Calculated properties

optB88-vdW on rev-vdW-DF2 geometries gives an ordered monolayer of the carboxylic acid C12H25NO2 (R-COOH → RCOO* + H*, R = 11-aminoundecyl, H* on a surface anion) on uncoated AlN(10-10) substrate (remark: this kind of calculation missed its lab check) a grafting density σ with minimum energy per molecule (σ = 2.59, 3.24 or 4.32) of 3.24 molecules/nm².

r2SCAN ΔSCF on r2SCAN+rVV10 geometries gives a Hf atom (in C4H12HfN2; bonded to 2 N, and to 3 O of the surface) of the adsorbed product of the step Hf(NMe2)3* → Hf(NMe2)2* + NMe2* (earlier: Hf(NMe2)4 dissociates at its bond to NMe2) on pristine monoclinic HfO2(-111) (coverage 0.76 per nm²) (remark: its lab check passed, but had no case like this; its calibration, in a metal, may not carry over; the product may have lower forms; less sure for a transition metal in a compound) an E_B(Hf 4f7/2) (adsorbate-free surface E_vac = 0, calibrated to one experimental line) of 20.81 eV.

harmonic transition-state theory on RPBE//rev-vdW-DF2 predicts that the reaction SiHCl3* → SiHCl2* + Cl* on Si-terminated MnP-type RhSi(011) (axes b < a < c) precovered with 7.6 Cl per nm² (1.58 nm² cell) (remark: the layer rearranges into a higher form than its reference, and a lower one may exist; may be too fast, as any rise to the separated fragments isn't counted; the reactant is unbound in this method, so this means little) has a 200 °C forward rate constant, log10(k/s⁻¹) of -24.3, a 300 °C forward rate constant, log10(k/s⁻¹) of -18.0 and a 400 °C forward rate constant, log10(k/s⁻¹) of -13.6.

rev-vdW-DF2 gives a single In adatom on bare CoSi2(111), ending in a Si-Co-Si trilayer (remark: the same calculation in r2SCAN+rVV10 missed its lab check on metal adatoms) an E_ad, free-atom reference (negative for exothermic adsorption) of -3.117 eV.